First-principles data

crystal; symmetry; case; method; remark; result
hexagonal NbMoS₂Se₂; P6̄m2, no. 187; neutral Nb antisite on the Mo site, 24 atoms per supercell; r2SCAN meta-GGA; doubtful; electronic DOS in a window of about ±0.4 eV centered on the Fermi energy 0.490 states/eV per atom
rhombohedral Ag₂Cu₂Al; R3m, no. 160; Si replacing Al, dopant: Si, 14.3%; DFT (PBE); -; electronic DOS in a window of about ±0.4 eV centered on the Fermi energy 0.287 states/eV per atom
Pb2Si3Ge5; Imm2; -; LAK; -; electronic DOS in a window of about ±0.4 eV centered on the Fermi energy 0.061 states/eV per atom
MoVS4; P-3m1; -; PBE+D3(BJ); -; "electronic DOS in a window of about ±0.4 eV centered on the Fermi energy 0.277 states/eV per atom; DOS spin polarization near EF -18.00 %; maximum site-projected spin moment 0.625 Bohr magnetons"
HfZrNbTe6; -; Br substituting for Te (next to 1 Hf and 2 Zr) in a sheet, 1 in 18; DFT (PBEsol); -; electronic DOS in a window of about ±0.4 eV centered on the Fermi energy 0.509 states/eV per atom
Ti2AlN; P63/mmc; neutral Al-on-Ti antisite, 32-atom cell; DFT (PBEsol); -; electronic DOS in a window of about ±0.4 eV centered on the Fermi energy 0.434 states/eV per atom
Si4GeC3; P-43m; -; DFT (PBE); -; electronic DOS in a window of about ±0.4 eV centered on the Fermi energy 0.110 states/eV per atom
NbMoS4; P-3m1; As substituting for S (site 2 of 4), 4.17% As; PBE+D3(BJ); -; electronic DOS in a window of about ±0.4 eV centered on the Fermi energy 0.389 states/eV per atom
orthorhombic Ti₂NbCN₂; Imm2, no. 44; P replacing N (site 2 of 2), dopant: P, 25%; r2SCAN+rVV10; -; electronic DOS in a window of about ±0.4 eV centered on the Fermi energy 0.335 states/eV per atom
Ag; Fm-3m; neutral O interstitial, 27-atom cell; rev-vdW-DF2; doubtful; electronic DOS in a window of about ±0.4 eV centered on the Fermi energy 0.306 states/eV per atom
RuNi; R-3m; -; DFT (PBEsol); -; electronic DOS in a window of about ±0.4 eV centered on the Fermi energy 1.401 states/eV per atom
rhombohedral AgLi; R3̄m, no. 166; -; DFT-LDA; -; electronic DOS in a window of about ±0.4 eV centered on the Fermi energy 0.279 states/eV per atom
Mo3ReS8; Pmm2; Cl substituting for S (site 1 of 4), 12.5% Cl; DFT (PBE); -; electronic DOS in a window of about ±0.4 eV centered on the Fermi energy 0.436 states/eV per atom
trigonal Ge₃C; P3m1, no. 156; -; GFN1-xTB (tight binding); -; electronic DOS in a window of about ±0.4 eV centered on the Fermi energy 0.131 states/eV per atom
orthorhombic TaNbN₂; Pmm2, no. 25; Sb replacing Ta, 25% antimony, -1% biaxial epitaxial strain on (010), i.e. {11-20} referred to the hexagonal parent cell; DFT (PBE); -; electronic DOS in a window of about ±0.4 eV centered on the Fermi energy 0.128 states/eV per atom
orthorhombic ZrSi₂; Cmcm, no. 63; with +1.2% equibiaxial strain applied parallel to (001); DFT-LDA; -; electronic DOS in a window of about ±0.4 eV centered on the Fermi energy 0.256 states/eV per atom
tetragonal Co₃NiSi₈; I4/mmm, no. 139; -; rev-vdW-DF2; -; electronic DOS in a window of about ±0.4 eV centered on the Fermi energy 0.274 states/eV per atom
Zr4As5P3; Pm; -; DFT-LDA; -; electronic DOS in a window of about ±0.4 eV centered on the Fermi energy 0.187 states/eV per atom
trigonal ReMoS₂Te₂; P3m1, no. 156; Sb replacing Te (next to 3 Re), 1 in every 8 substituted; optB88-vdW; -; electronic DOS in a window of about ±0.4 eV centered on the Fermi energy 0.317 states/eV per atom
orthorhombic Sr₂ZnBi₂; Ibam, no. 72; La replacing Sr, dopant: La, 25%; vdW-DF; doubtful; electronic DOS in a window of about ±0.4 eV centered on the Fermi energy 0.292 states/eV per atom
cubic Mg; Fm3̄m, no. 225; -; DFT (PBEsol); -; electronic DOS in a window of about ±0.4 eV centered on the Fermi energy 0.467 states/eV per atom
trigonal TaNbC₂; P3m1, no. 156; -; RPBE; -; electronic DOS in a window of about ±0.4 eV centered on the Fermi energy 0.740 states/eV per atom
hexagonal NbMo₃S₈; P6̄m2, no. 187; neutral S interstitial, 36 atoms per supercell; PBE+D3(BJ); -; electronic DOS in a window of about ±0.4 eV centered on the Fermi energy 0.189 states/eV per atom
monoclinic HfTaSe₃Te; Pm, no. 6; neutral Se-site vacancy (site 4 of 6), 24 atoms per supercell; PBE+D3(BJ); -; electronic DOS in a window of about ±0.4 eV centered on the Fermi energy 0.499 states/eV per atom